amorphous HfO2 with a surface OH density of 6.7 nm⁻², surface Hf atom (bonded to 6 O, and to N of the adsorbate; 3.2 Å below the adsorbate-free surface's top heavy atom) beside intact adsorbed NEt3, coverage 0.84 per nm² by r²SCAN+rVV10 (remark: one small patch, and a learned potential made the glass) → shortest bond length Hf-O 2.01 Å, longest bond length Hf-O 2.29 Å, bond length Hf-N (to the adsorbate) 2.78 Å